First-principles data

BEEF-vdW gives ordered Ge1.5Si5.5C [P1] a DOS within ~0.4 eV of EF of 0.097 states/eV per atom.
DFT (r2SCAN) predicts that ordered LaZn0.25Cd0.5Hg0.25Si [C2] has an average volume per atom of 24.4 Å^3/atom.
DFT-LDA gives Al2Pt2FeMnTi2 [P-4m2] a DOS within ~0.4 eV of EF of 0.522 states/eV per atom, a spin polarisation in the vicinity of the Fermi level of 18.92 % and a maximum site-projected spin moment of 1.075 μB.
r²SCAN+rVV10 gives niobium replacing cobalt in CsCl-type cobalt monosilicide (1 of 16 replaced) (remark: doubtful) an energy of substitution of 1.23 eV.
r²SCAN+rVV10 gives the NiPt2Fe(100) surface [I-4m2] (film thickness 5.6 Å) a DOS within ~0.2 eV of EF of 0.976 states/eV per atom and a maximum site-projected spin moment of 3.464 μB.
DFT (PBEsol) gives Cu4Au3Rh [C2/m] (remark: doubtful: it relaxed to a cell whose proportions differ from the given one's by over 8%) a calculated VBM–CBM gap of 0.00 eV.
DFT (r2SCAN) predicts that the ZnMnCr2F8(100) surface [C2/m] (film thickness 6.8 Å) (remark: not the ground state) has a maximum site-projected spin moment of 4.299 μB.
DFT (PBEsol) gives the Ga3PdMg2(10-10) surface [P63/mmc] (film thickness 13.6 Å) a DOS within ~0.2 eV of EF of 0.266 states/eV per atom.
PET-OMat-S (machine-learned potential) gives MgWRh2 [P4/mmm] an average volume per atom of 15.1 Å^3/atom.
DFT (r2SCAN) predicts that Al2AuTi3 [Cmmm] has an a of 3.911 Å, a cell length b of 11.82 Å, a c lattice constant of 4.175 Å, a calculated density of 6.787 g/cm³, an average distance from each atom to its closest neighbor of 2.746 Å and a shortest interatomic distance of 2.719 Å.
PBEsol+D3 gives rubidium trichlorostannate [Amm2] (remark: doubtful: it includes the strain energy of another functional's geometry) a ΔEf of -1.54 eV/atom.
DFT-LDA gives InAg17Te12 [C2] a DOS within ~0.4 eV of EF of 0.390 states/eV per atom.